HSE06 hybrid DFT run on MgZn2Se2Te in Imm2 finished: unit-cell edge length a = 4.179 Å, b-axis lattice constant = 12.68 Å, lattice parameter c = 5.930 Å
r²SCAN+rVV10 run on NiN2S2 in C2/m finished: unit-cell edge length a = 5.747 Å, b-axis lattice constant = 3.312 Å, lattice parameter c = 9.362 Å